DFT results

| Crystal | Symmetry | Theory | Energy width of the hyperbolic regime [eV] | Chroma C* | Lightness L* | Color coordinate a* | Colour coordinate b* | Minimum plasma frequency over polarization directions [eV] |
|---|---|---|---|---|---|---|---|---|
| PbS₂Ta | P6₃/mmc, hexagonal | r2SCAN | 0.37 | 1 | 68 | 0.00 | 1 | 2.84 |
| Au₃Cd | P6₃/mmc, hexagonal | r2SCAN | 0.00 | 20 | 92 | -3 | 20 | 7.56 |
| L12 Al₃Y | - | r2SCAN | 0.00 | 4 | 83 | -2 | -4 | 5.95 |
| BaCuGa₃ | I4mm, tetragonal | r2SCAN+rVV10 | 0.00 | 5 | 79 | 2 | 5 | 4.54 |
| Mg2Au | Pnma | r2SCAN | 0.00 | 4 | 91 | -1 | 4 | 6.55 |
| NbS₄Ti | P2/m, monoclinic | r2SCAN | 0.34 | 20 | 66 | -1 | 20 | 1.03 |
| Pd4ZnAl3 | R-3m | r2SCAN | 0.00 | 48 | 85 | 4 | 48 | 7.32 |
| MgPtBi | F-43m | r2SCAN+rVV10 | 0.00 | 10 | 64 | 4 | -9 | 5.92 |
| BaCu₂Zn₃ | P6/mmm, hexagonal | r2SCAN | 0.00 | 2 | 84 | 0.00 | 2 | 4.77 |
| CY₂ electride | - | r2SCAN | 0.00 | 9 | 65 | 2 | 8 | 1.69 |
| SrCu | P63/mmc | r2SCAN | 0.00 | 19 | 84 | 1 | 19 | 3.90 |
| As₃Pt₄Sr₂ | I-4m2, tetragonal | r2SCAN | 0.09 | 7 | 71 | 6 | 4 | 1.65 |
| Pd₂SnTe₆ | P-3m1, trigonal | r2SCAN | 0.00 | 5 | 88 | -1 | 5 | 3.55 |
| GaAl | P4/mmm | r2SCAN | 0.00 | 0.00 | 97 | 0.00 | 0.00 | 12.95 |
| AlMoPt | F-43m, cubic | r2SCAN | 0.00 | 4 | 82 | -2 | -3 | 2.14 |
| BaHZn | P4/nmm, tetragonal | r2SCAN+rVV10 | 0.00 | 2 | 78 | -2 | 1 | 1.69 |